DFT results

Q: What does HSE06 hybrid DFT give for a Zn-on-Cd substitution (site 2 of 2) in cadmium aluminum bismuth oxide Cd2AlBiO6 (space group No. 146) (1/8 substitution)?
A: The substitution energy is -0.32 eV.

Task: estimate the PET-MAD-S 1.6 (machine-learned potential) result for an As-on-Te substitution (next to 4 Ag and 2 Sb) in Ag3SbTe4 (space group No. 12) (1/12 substitution).
Answer: substitution energy 0.62 eV

Q: What does DFT (PBEsol) give for a Ga-on-Al substitution (site 1 of 2) in Mn-Al compound MnAl3 (space group No. 139) (1/27 substitution)?
A: The substitution energy is 0.13 eV.

Task: estimate the PET-OMat-S (machine-learned potential) result for a Na-on-Ga substitution in gallium arsenide GaAs (1/16 substitution).
Answer: substitution energy 1.84 eV

Task: estimate the WC result for Ta substituting for Zr (site 4 of 4) in Sr4Zr4O11 (space group P1) (1 in 8) (remark: doubtful: it includes the strain energy of another functional's geometry).
Answer: substitution energy 2.31 eV

Task: estimate the MACE-MPA-0 (machine-learned potential) result for a Mo-on-In substitution in CuAl2-type In2Ag (1/16 substitution).
Answer: substitution energy 2.18 eV

Task: estimate the DFT (PBEsol) result for a Te-on-Se substitution in B1 MgSe (1/27 substitution).
Answer: substitution energy 1.13 eV

Task: estimate the DFT (PBEsol) result for O substituting for B in AlB2-type ScB2 (space group P6/mmm) (1 in 16).
Answer: substitution energy -0.61 eV

Q: What does HSE06 hybrid DFT give for a Pd-on-Pt substitution in Ba-Pt-Zn compound Ba2PtZn2 (space group No. 12) (1/6 substitution)?
A: The substitution energy is 0.41 eV.

Task: estimate the HSE06 hybrid DFT result for Zn substituting for Pd in SrRhPdP2 (space group I-4m2) (1 in 5) (remark: doubtful: it includes the strain energy of another functional's geometry).
Answer: substitution energy 0.94 eV

Task: estimate the MACE-MPA-0 (machine-learned potential) result for a Mo-on-W substitution (15-fold site) in tungsten cobalt boride W3CoB3 (space group No. 63) (1/18 substitution).
Answer: substitution energy -0.17 eV

Task: estimate the HSE06 hybrid DFT result for Si substituting for Ga (next to 2 As and 2 Sb) in Ga4AsSb3 (space group P-4m2) (1 in 16) (remark: doubtful: it includes the strain energy of another functional's geometry).
Answer: substitution energy 1.56 eV